1. Mg5Hg2SeTe6 in Imm2: r2SCAN meta-GGA density 4.905 g/cm³, mean distance to the nearest neighbour 2.742 Å, lattice constant a 4.555 Å, lattice constant b 31.82 Å, lattice constant c 6.387 Å, mean distance from the Mg site to its 4 nearest neighbours 2.759 Å
2. tetragonal NbCoAl2 intermetallic in P4/mmm: DFT (PBEsol) density 6.060 g/cm³, mean distance to the nearest neighbour 2.710 Å, lattice constant a 3.840 Å, lattice constant c 3.825 Å, mean distance from the Nb site to its 12 nearest neighbours 2.712 Å
3. monoclinic MoCu5 intermetallic in Cm: DFT-LDA density of states within about 0.2 eV of the Fermi level 0.577 states/eV per atom
4. monoclinic ordered In0.25Ga0.25Al0.5N in Pm, +1.5% [100] uniaxial strain: DFT (PBEsol) calculated smallest direct gap 1.516 eV